Simulation summary

crystal, system, theory, remark, "solute binding energy at the most stable site relative to an interstitial site in bulk Cu, negative if bound [eV]"
carbon impurity at the CSL Σ9 (114)[11̄0] symmetric tilt boundary in fcc copper, solute concentration at the boundary of 1 atom/1.08 nm², DFT (r2SCAN), this method missed its lab check, -0.54